PBE gives PdNiSi2 (Pmn21) ((010) plane strained biaxially by +2%) a density of states at the Fermi level of 0.297 states/eV per atom and an average of the two in-plane principal stresses (tension taken as positive) of 4.796 GPa. MACE-MPA-0 (machine-learned potential) predicts that AuGaSe2 (P3m1) has a mean atomic volume of 26.3 Å³/atom. r2SCAN+SOC gives AuC6 (P6/mmm) (remark: doubtful: it relaxed to a cell whose proportions differ from the given one's by over 8%) a mean atomic volume of 13.5 Å³/atom. CHGNet 0.3.0 (machine-learned potential) predicts that cubic perovskite PbSnO3 (Pm-3m) has a G_VRH of 55.52 GPa, an E_VRH of 146.7 GPa, an elastic modulus C11 of 229.4 GPa, an elastic modulus C12 of 90.06 GPa, an elastic modulus C44 of 47.66 GPa and a Poisson's ratio (Voigt–Reuss–Hill average) of 0.321. PBEsol predicts that Rh6B2Sn5 (P-62m) (ε_[11-20] = -0.8%, uniaxial) has a DOS within ~0.4 eV of E_F of 0.308 states/eV per atom, an E(ε) − E(0) of 0.673 meV atom⁻¹ and an applied uniaxial stress (σ > 0 for tension) of -1.620 GPa. PBE gives SnPb5Si2 (P3m1) a density of 6.915 g cm⁻³, an average nearest-neighbour interatomic distance of 2.754 Å, a lattice parameter a of 4.655 Å, a lattice parameter c of 15.50 Å and an average of the 4 shortest interatomic distances from the Pb site of 2.940 Å. HSE06@PBE gives KO3Br (R3m) ((0001) plane strained biaxially by -1%) a calculated E_g (direct) of 5.235 eV. PBE0@PBE predicts that CuPt-ordered Ga2PAs (R3m) (+2% biaxial strain in the (0001) plane, other dimensions held) has a calculated E_g (direct) of 2.082 eV. When GaP0.5As0.5 (alloy, F-43m) is measured, the smallest direct gap is 2.04 eV (polycrystal, 1e+17 carriers per cm³, 300 K, electroreflectance). PBEsol predicts that Mn9InGa2 (P-62m) ((0001) plane strained biaxially by +2%) (remark: doubtful) has a total magnetic moment per atom of 0.33 μB/atom. GFN1-xTB (tight binding) gives NbMoSSe3 (P3m1) a DOS within ~0.2 eV of E_F of 0.825 states/eV per atom. PBEsol predicts that Fe9Pt2Pd (P4/mmm) (remark: doubtful: it includes the strain energy of another functional's geometry) has an enthalpy of formation of 0.02 eV per atom. rSCAN gives VCoSi (F-43m) a calculated energy band gap of 0.79 eV.